Simulation summary

| Crystal | Space group | System | Theory | Remark | Calculated band gap E_g [eV] | experiment |
|---|---|---|---|---|---|---|
| Gd2S3-type yttrium oxide | - | - | MN12-SX | - | 4.44 | Y2O3 (Ia-3): band gap = 5.6 eV (approximate value) |
| Mg2ZrRh | I4/mmm, #139 | (100) surface, 4.3 Å slab | HSE06 hybrid DFT | - | 0.00 | - |
| Mn2Au4Pd3 | C2/m, #12 | - | HSE06 hybrid DFT | not the ground state | 0.00 | - |
| CaLa2Ni2 | Cmmm, #65 | (100) surface, 8.3 Å slab | r²SCAN+rVV10 | - | 0.00 | - |
| NaAgAl2Se4 | I-4, #82 | - | B1WC | - | 2.77 | - |
| Fe2Ga3 | P-3m1, #164 | (0001) surface, 9.8 Å slab | HSEsol | - | 0.00 | - |
| PbGe2F6 | C2/m, #12 | (010) surface, 13.9 Å slab | HSE06 hybrid DFT | - | 4.56 | - |
| ZrNb2C3 | Immm | (010) surface, 6.8 Å film | v2-sregTM | - | 0.00 | - |
| Pd2AuZn | P4/mmm, #123 | - | HSE06 hybrid DFT | - | 0.00 | - |
| Ti7Rh | Immm, #71 | - | vdW-DF3-opt2 | - | 0.00 | - |
| BeZnS2 | - | (010)-oriented film, ~12 Å thick ({10-10} of the parent hexagonal lattice), outermost S replaced by Te | MS-PBEl | - | 1.60 | - |
| TaTi3Cu6Ga2 | Cm, #8 | - | v2-sregTM | - | 0.00 | - |
| zinc selenide | C2, #5 | - | HSE06+D3(BJ) | - | 1.61 | ZnSe (cubic, F-43m): band gap = 2.8 eV |
| Sr3Au2Sn4 | C2/m, #12 | - | HSE06 hybrid DFT | - | 0.00 | - |
| CaLaCuTe3 | P21/m, #11 | - | TM | - | 0.52 | - |
| RuIn3 | Pnma, #62 | - | HSE06 hybrid DFT | - | 0.00 | - |
| YZn2Ga2 | I4/mmm | (100) surface, 6.1 Å film | r²SCAN+D3(BJ)-ATM | - | 0.00 | - |
| Co3Cu4 | I4mm, #107 | (100) surface, 5.0 Å slab | r2SCAN meta-GGA | - | 0.00 | - |
| Ti3InAl2 | P4/mmm, #123 | (101) surface, 8.4 Å slab | r²SCAN+D3(BJ)-ATM | - | 0.00 | - |
| Ag2ZnAsSe2S2 | C2, #5 | - | HSE06 hybrid DFT | - | 0.00 | - |
| Y4Zn3Sn | R-3m, #166 | - | HSE06 hybrid DFT | - | 0.00 | - |
| Sc5Ru4Ga | P4/mmm | - | vdW-DF2 | - | 0.00 | - |
| HgSb2 | I41/amd | (110) surface, 10.3 Å film | HSE12s | - | 0.00 | - |
| Sr3Ti2O6 | I4/mmm, #139 | - | HSE06 hybrid DFT | - | 0.00 | - |
| Ru3CuAl2 | P-3m1, #164 | - | HISS | - | 0.00 | - |
| La2YRhPd2Sn3 | - | (010)-oriented film, ~13 Å thick ({10-10} of the parent hexagonal lattice), outermost La replaced by Lu | DFT (PBEsol) | - | 0.00 | - |
| BaCa3Ge2 | Pmc21, #26 | (110) surface, 8.6 Å slab | r2SCAN meta-GGA | - | 0.40 | - |
| Ca2RhF8 | C2/m, #12 | (001) surface, 8.5 Å slab | HSE12s | - | 3.01 | - |
| cobalt(II) fluorosulfate | P-3, #147 | 2D slab, 1-layer slab | HISS | - | 6.49 | - |
| ZrS2Br2 | C2/m, #12 | - | rVV10 | - | 1.35 | - |
| Zr4Cu4Si3GeAs4 | I-42m, #121 | - | r2SCAN meta-GGA | - | 0.00 | - |
| K4ThO4 | C2/m, #12 | (010) surface, 3.7 Å slab | r²SCAN+D3(BJ) | - | 1.52 | - |